DFT results

magnesium zinc selenide MgZnSe₂, (112̄0) slab, about 10 Å thick, with Te for the outermost Se
functional: DFT (r2SCAN)
VBM depth below vacuum: 6.01 eV

(110)-oriented WGeSi surface in I4mm, 9.2 Å film
functional: rev-vdW-DF2
DOS within ~0.2 eV of EF: 0.558 states/eV per atom